First-principles data

crystal & space group & system & expt. & theory & remark & result \\
\hline
CdSrRb$_2$Sb$_2$ & P$\bar{4}$m2 & - & - & MS2 & - & computed energy band gap 0.82 eV \\
VTiGe$_2$ & Pmm2 & - & - & PET-OMAD-S (machine-learned potential) & - & incompressibility 143 GPa \\
NbAg$_3$S$_3$Se & R3m & - & - & r2SCAN & - & computed energy band gap 1.78 eV \\
Nb$_5$V$_3$ & P4/mmm & in the unit cell of V$_3$Mo$_5$ & - & r2SCAN & - & N(E) within ~0.2 eV of E$_F$ 1.424 states/eV per atom \\
FeMnCsO$_6$ & P$\bar{3}$1m & in the unit cell of CsMnOsO$_6$ & - & r2SCAN & doubtful & magnetic moment per atom 0.44 Bohr magnetons per atom \\
SrBaNH & P6$_3$mc & - & - & HSE06 & - & E$_{onset}$ (α = 10 μm⁻¹) 2.773 eV; 589 nm reflectivity 19.49 %; real part of the complex refractive index at 589 nm 2.581; extinction coefficient at 589 nm 0.000; real part of the complex refractive index at 193 nm 1.388; extinction coefficient at 193 nm 1.477 \\
CdMg$_3$GeO$_6$ & R3m & - & - & PET-OMat-S (machine-learned potential) & - & incompressibility 110 GPa \\
LaB$_6$ & Pm$\bar{3}$m & - & formation enthalpy -400 kJ/mol, or -0.592 eV/atom (cubic hexaboride) & LDA & - & enthalpy of formation -0.57 eV per atom \\
AlCo$_4$Ni$_3$ & P4/mmm & - & - & LDA (VWN) & - & magnetic moment per atom 0.93 Bohr magnetons per atom \\
WTa$_3$B$_3$ & R3m & +2.25% uniaxial deformation along [0001] & - & r2SCAN+rVV10 & - & N(E) within ~0.2 eV of E$_F$ 0.378 states/eV per atom \\
SnPbGe3Si & Cm & Cm order with 57% unlike pairs & - & r2SCAN & - & N(E) within ~0.4 eV of E$_F$ 0.059 states/eV per atom; relative energy vs. the Cm ordering with 71% heteroatomic pairs 1.463 meV atom⁻¹ \\
SrBa$_2$Cl$_6$ & P$\bar{6}$2m & - & - & SevenNet-l3i5 (machine-learned potential) & - & lowest optical-branch frequency at the BZ center (negative for an imaginary mode) 42.38 cm-1 \\